Computed values

a-HfO2, reaction Hf-O + NH3 → Hf-NH2 + H-O of one molecule with one Hf-O bond, average of 3 typical bonds
functional: rev-vdW-DF2 on r2SCAN+rVV10 geometries
remark: the same calculation in r2SCAN+rVV10 missed its lab check on reaction energies; a learned potential made the glass; the search is unsure in glasses with a metal; at some sites the attacked bond doesn't fully break
reaction energy (from the free gas and the empty glass, negative if favourable): 1.68 eV

non-crystalline SiO2 bearing 4.1 fluorine atoms per nm², etch step (*O)2SiF2 + HF(g) + NH3(g) → (*O)SiF3 + *OH + NH3(g) (HF breaking the Si-O back bond, with NH3 as the proton's relay), fourfold-coordinated Si, initially 1.56/1.58 Å from its F neighbors and 1.60/1.61 Å from its O neighbors, 1.61 Å bond dissociates, 1.45 nm² simulation cell
functional: rev-vdW-DF2//r2SCAN+rVV10
remark: not checked against measurements; one patch of a glass that a learned potential made; one site of one small amorphous model; the surface is metastable, as it has a lower form
reaction energy (from the separated reactants to the separated products): -0.31 eV
reaction energy (from the separated reactants to the adsorbed products, before desorption): -1.07 eV
desorption energy of the gaseous product: 0.76 eV

the reaction CHCHC* → CCHC* + H* on Si-terminated TiSi(210) (axes b < c < a)
functional: rev-vdW-DF2
remark: not checked against measurements
reaction energy (each species adsorbed separately): 0.49 eV

surface reaction TiBr3* → TiBr2* + Br* on the Al-terminated γ-TiAl(110) surface
functional: rev-vdW-DF2
remark: this method puts whole depositions too far uphill
reaction energy (each species adsorbed separately): 0.26 eV

H-passivated Si(100)-2×1 with each dimer atom bonded to one H, reaction Si-H* + HfCp(NMe2)3 → Si-NMe2* + HfH(C5H5)(NMe2)2 (HfCp(NMe2)3 = (cyclopentadienyl)tris(dimethylamido)hafnium), surface cell area 1.18 nm²
functional: optB88-vdW//r2SCAN+rVV10
remark: not checked against measurements
reaction energy (from the separated reactants to the adsorbed products): -0.48 eV
reaction energy (from the separated reactants to the separated products): 0.32 eV
desorption energy of the gaseous product: 0.80 eV

dissociation of adsorbed CH3CH(CH3)CH3 into CH3CH(CH2)CH3* and H* on Al-terminated θ-CuAl2(001)
functional: rev-vdW-DF2
remark: not checked against measurements
reaction energy (each species adsorbed separately): 0.33 eV

a-TiO2 with a surface OH coverage of 4.1 per nm², reaction [C6H6N]* + TiCl4 → Cl* + [C6H6N]TiCl3 at a full inhibitor layer of aniline (bound by aniline + OH* → C6H6N* + H2O; 2.7 per nm²), surface cell area 1.46 nm²
functional: HSE06-D3(BJ)//r2SCAN+rVV10
remark: not checked against measurements; one patch of a glass that a learned potential made
reaction energy (from the separated reactants to the separated products): 0.20 eV

bare (001) face of TiSi2 in the C54 structure (Strukturbericht notation), reaction HfCp(NMe2)3 → Hf(NMe2)3* + C5H5* (HfCp(NMe2)3 = (cyclopentadienyl)tris(dimethylamido)hafnium), surface cell area 1.57 nm²
functional: RPBE//r2SCAN+rVV10
remark: not checked against measurements; other bonds change too; the slab has a lower form
reaction energy (from the separated reactants to the adsorbed products): 0.51 eV

dissociation of adsorbed OCHC(O)O into adsorbed OC(O)CO and H on Cu(111)
functional: rev-vdW-DF2
remark: not checked against measurements
reaction energy (each species adsorbed separately): 0.66 eV

the reaction CH2CO* → CHCO* + H* on Pt(111)
functional: rev-vdW-DF2
remark: not checked against measurements
reaction energy (each species adsorbed separately): -0.06 eV

Al–Cl scission reaction Al(C5H7O2)Cl2* → Al(C5H7O2)Cl* + Cl* (C5H7O2 = acac) on Al/Ir-terminated IrAl(110), acac: acetylacetonate
functional: optB88-vdW//rev-vdW-DF2
remark: this method puts whole depositions too far uphill
reaction energy (each species adsorbed separately): -0.22 eV

otherwise bare GaN(10-10), reaction CH3* + H* → CH2* + H2(g) (elimination from an adsorbed fragment; the group's H leaves with the other site's H) at two bonded surface atoms (Ga-CH3 and N-H), 1.32 nm² supercell
functional: r2SCAN+rVV10
remark: not checked against measurements; other bonds change too
reaction energy (to the separated products): 2.74 eV
reaction energy (to the adsorbed products, before desorption): 2.68 eV
desorption energy of the gaseous product: 0.06 eV